Q: What does PBE0 give for A-type O$_{3}$Pr$_{2}$ (geometry optimized with r2SCAN) (remark: 4f levels left out)?
A: The calculated direct band gap is 6.29 eV.

Task: estimate the B3LYP result for BaO$_{11}$V$_{6}$ [P6$_{3}$/mmc].
Answer: calculated direct band gap 1.95 eV